formula & symmetry & case & method & remark & result \\
\hline
monoclinic zirconium(IV) oxide & P21/c & substitutional Nb on the Zr site complexed with a native O interstitial (Nb_Zr–O_i), charge 0, spin 1/2, about C1 symmetry, nucleus: Zr with 8 O at 2.05 to 2.38 Å, 2.19 Å from the atom with the most spin & PBEsol on HSE06 geometries & this charge is never the stable one & e²qQ/h (⁹¹Zr) 21.2 MHz; atomic spin population (Voronoi partitioning) -0.011 electrons \\
ordered Hf0.5Zr0.5O2 & Pc & substitutional La on the Zr site complexed with the H interstitial (La_Zr–H_i), polar orthorhombic phase, Hf and Zr in alternate (001) planes, charge -1, spin 1/2, about C1 symmetry, nucleus: Zr with 7 O at 2.12 to 2.38 Å and 1 H at 2.43 Å, with the most spin & DD-PBE0 on HSE06 geometries & not checked against measurements; this charge is never the stable one & e²qQ/h (⁹¹Zr) -18.0 MHz \\
ZrSiO4 & I41/amd & Al on Si's site next to N on O's site, charge +3, spin 1/2, about C1 symmetry, nucleus: Zr with 8 O at 2.02 to 2.44 Å, 3.31 Å from the atom with the most spin & PBEsol on HSE06 geometries & - & e²qQ/h (⁹¹Zr) -35.4 MHz; atomic spin population (Voronoi partitioning) 0.024 electrons \\